MgO in Fm-3m, Br on O's site, charge +1
functional: DFT-HSE06
bromine–magnesium distance for the 6 closest magnesium neighbors: 2.33 Å
longitudinal force constant Φ$_{L}$(Br–Mg) for the 6 Mg atoms nearest to Br: 8.6 eV/Å²